Crystal; Case; Theory; Remark; Bader charge of the reacting Si atom at the transition state [e]; Bader charge of the reacting Mo atom at the transition state [e]
a-SiO₂ with a surface OH coverage of 4.1 per nm²; "reaction O-[C3H9Si]* + MoO2Cl2 → O-MoOCl2(O[C3H9Si])* at a full inhibitor layer of hexamethyldisilazane (bound by SiMe3(NHSiMe3) + H* → SiC3H9* + SiC3H11N; 2.8 per nm²), cell footprint 1.45 nm²"; r2SCAN+rVV10; "one patch of a glass that a learned potential made; the slab has a lower form"; 2.98; 2.54